First-principles data

Formula & Symmetry & Case & lab value & Functional & Remark & Result \\
\hline
MnSe & R$\bar{3}$m, rhombohedral & - & - & HSEsol & - & maximum atom-resolved spin moment 4.387 Bohr magnetons \\
ordered Hf$_{0.5}$Zr$_{0.5}$O$_2$ & R$\bar{3}$m, rhombohedral & - & - & rSCAN & - & E$_{form}$ -3.8 eV per atom \\
LaYScAlO$_6$ & R3, rhombohedral & +1.6% biaxial strain in the (10-10) plane & - & r2SCAN & doubtful & harmonic mean of the directional hole effective masses 1.747 m_0 \\
antiperovskite Cr$_3$GaN & - & +3% uniaxial strain along [111] & - & LDA & - & cell volume per atom 11 A^3/atom \\
hexagonal La$_2$O$_2$S & - & - & - & LAK & - & computed VBM–CBM gap 3.6 eV \\
InBN$_2$ & P3m1, trigonal & - & - & HSE03 & - & computed VBM–CBM gap 1.7 eV \\
SiO$_2$ & I4$_1$/amd, tetragonal & at 8 GPa & SiO2 (quartz, P3121) at ambient pressure: band gap = 9.0 eV (approximate) & PBE & - & computed VBM–CBM gap 6.5 eV \\
VCuI$_2$F & C2/m, monoclinic & - & - & LDA & - & maximum atom-resolved spin moment 1.866 Bohr magnetons \\
PdNi$_3$Ag$_2$Sn$_2$ & Pm, monoclinic & +0.75% biaxial strain in the (010) plane & - & SevenNet-0 (machine-learned potential) & - & strain-induced change in total energy 0.580 meV/atom; direction-averaged in-plane stress σ$_{ip}$ (positive for tension) 0.779 GPa \\
ordered Mg$_{0.5}$Zn$_{0.5}$SnO$_3$ & R3, rhombohedral & - & - & PBE+D3 & - & computed minimum vertical band gap 1.776 eV \\
Sn2GeSe3 & P-3m1 & - & - & LDA & - & cell volume per atom 24 A^3/atom \\
NbS$_2$ & - & atomically thin sheet & - & r2SCAN & - & average DOS within approximately ±0.2 eV of the Fermi level 0.885 states/eV per atom \\
CuIn$_2$GeO$_6$ & P$\bar{6}$m2, hexagonal & +2.4% biaxial strain in the (0001) plane & - & PBEsol & - & cell volume per atom 12 A^3/atom \\
TiZrS2Se2 & P-3m1 & - & - & PBE+D3(BJ) & - & cell volume per atom 21 A^3/atom \\
L12 TiZn$_3$ & - & - & - & WC & - & elastic stiffness constant C$_{44}$ 85.08 GPa; Voigt-Reuss-Hill Poisson ratio ν$_{VRH}$ 0.312; longitudinal wave speed c$_L$ in a polycrystal 5.098 km s⁻¹; polycrystalline transverse sound velocity 2.662 km s⁻¹; elastic-constant Debye temperature T$_D$ 365.4 K \\
VCo$_2$ & P$\bar{3}$m1, trigonal & on the lattice of VCr2 & - & RPBE & - & net spin moment 0.7 Bohr magnetons per atom \\
Pt2PdNiSi4 & Pm & - & - & PBE & - & average DOS within approximately ±0.2 eV of the Fermi level 0.300 states/eV per atom \\
CuSn$_4$ & Ccce, orthorhombic & +1.5% biaxial strain in the (010) plane & - & PET-MAD-S 1.6 (machine-learned potential) & doubtful & strain-induced change in total energy 3.790 meV/atom; direction-averaged in-plane stress σ$_{ip}$ (positive for tension) 1.575 GPa \\
PbFe$_2$SnO$_6$ & P4/mmm, tetragonal & at 1.5 GPa & - & PBEsol & - & average DOS within approximately ±0.2 eV of the Fermi level 0.421 states/eV per atom; spin polarization ratio near the Fermi energy 2.23 %; maximum atom-resolved spin moment 2.698 Bohr magnetons \\
ordered Hf$_{0.25}$Ti$_{0.75}$N & P4/mmm, tetragonal & +1.5% biaxial strain in the (100) plane & - & MACE-MPA-0 (machine-learned potential) & - & strain-induced change in total energy 6.589 meV/atom; direction-averaged in-plane stress σ$_{ip}$ (positive for tension) 6.771 GPa \\
Sr$_2$OsGeO$_6$ & Fm$\bar{3}$m, cubic & - & - & LDA & - & net spin moment 0.0 Bohr magnetons per atom \\
BaMnO$_2$S & P4/mmm, tetragonal & - & - & PBEsol & - & E$_{form}$ -1.6 eV per atom \\
Ca$_2$TiSnO$_6$ & P4/mmm, tetragonal & - & - & SevenNet-0 (machine-learned potential) & without LO-TO splitting & ω$_{max}$(Γ) 786 cm^-1 \\
ferroelectric LiTaO$_3$ & - & -1% uniaxial strain along [11-20] & - & PBEsol & - & average lateral strain 0.215 % \\